First-principles data

[PBE] Co2SbAsS2 [P21] (remark: doubtful: it includes the strain energy of another functional's geometry): enthalpy of mixing ΔH_mix from the P213 end members CoSbS and CoAsS = 23.69 meV atom⁻¹